DFT results

Q: What does r²SCAN+rVV10 with PBEsol's Born charges and ε∞ give for an anatase cell of 16 TiO₂ units with scandium replacing 1 of the titanium atoms and 1 Li in the interstices (lowest-energy arrangement identified, zero-stress relaxation, Pmm2, a ≤ b in the ideal anatase cell, single domain, 0 K, strain fixed (clamped)) (remark: this method missed its lab check; the cell is polar, so this may be a frozen ferroelectric's response)?
A: The mean static permittivity is 62.0, the static permittivity along a is 84.4, the static permittivity along b is 75.2 and the static permittivity along c is 26.3.

Q: What does HSE06 hybrid DFT give for monoclinic (P21/c) Hf0.5Zr0.5O2 with S on 1.56% of the anion sites (stress-free, one quasi-random Hf16Zr16O63S cell)?
A: The mean static permittivity (at fixed strain) is 18.8, the lowest principal static permittivity (at fixed strain) is 15.8, the middle principal static permittivity (at fixed strain) is 19.5 and the highest principal static permittivity (at fixed strain) is 21.3.

Task: estimate the r²SCAN+rVV10 result for monoclinic (P21/c) HfO2 with Mg on 3.12% of the cation sites and Nb on 6.25% of the cation sites (stress-free, one quasi-random Hf29Nb2MgO64 cell).
Answer: mean static permittivity (at fixed strain) 18.3, lowest principal static permittivity (at fixed strain) 14.8, middle principal static permittivity (at fixed strain) 19.1 and highest principal static permittivity (at fixed strain) 20.8

Q: What does DFT (PBEsol) give for perovskite SrZrO₃:Y,Nb (1 Y_Zr + 1 Nb_Zr per 8 f.u.) (lowest-energy ordering found, zero-stress cell, space group P1̄, pseudocubic lattice parameters a ≤ b ≤ c, single domain at 0 K under fixed strain) (remark: the same calculation in r2SCAN+rVV10 missed its lab check)?
A: The mean static permittivity is 56.9, the static permittivity along a is 70.5, the static permittivity along b is 65.0 and the static permittivity along c is 35.3.

Task: estimate the DFT (PBEsol) result for P21/c ZrO₂ with 6.25% of the cations replaced by Sc and 3.12% by W (σ = 0, single SQS configuration, Zr₂₉Sc₂WO₆₄).
Answer: mean static permittivity (at fixed strain) 21.0, lowest principal static permittivity (at fixed strain) 17.1, middle principal static permittivity (at fixed strain) 21.9 and highest principal static permittivity (at fixed strain) 24.1

Q: What does HSE06 hybrid DFT give for the tetragonal polymorph of HfO₂ (P42/nmc) with 6.25% of its cation sites taken by Ba and 12.5% by Ta (σ = 0, single SQS configuration, Hf₂₆Ta₄Ba₂O₆₄) (remark: the same calculation in r2SCAN+rVV10 missed its lab check; the tetragonal cell is distorted, and is tetragonal only on average)?
A: The mean static permittivity (at fixed strain) is 31.8, the lowest principal static permittivity (at fixed strain) is 24.5, the middle principal static permittivity (at fixed strain) is 34.1 and the highest principal static permittivity (at fixed strain) is 36.8.

Task: estimate the HSE06 hybrid DFT result for monoclinic (P21/c) ZrO2 with Y on 6.25% of the cation sites and V on 6.25% of the cation sites (stress-free, one quasi-random Zr28Y2V2O64 cell).
Answer: mean static permittivity (at fixed strain) 21.2, lowest principal static permittivity (at fixed strain) 16.5, middle principal static permittivity (at fixed strain) 22.0 and highest principal static permittivity (at fixed strain) 25.0

Task: estimate the DFT-LDA result for perovskite BaTiO₃ with 1 Ba replaced by Pb in a supercell of 8 formula units (stress-free R3m reference state, axes a_pc ≤ b_pc ≤ c_pc, monodomain at 0 K, fixed-strain boundary conditions) (remark: the same calculation in r2SCAN+rVV10 missed its lab check; the cell is polar, so this may be a frozen ferroelectric's response).
Answer: mean static permittivity 111, static permittivity along a 111, static permittivity along b 111 and static permittivity along c 111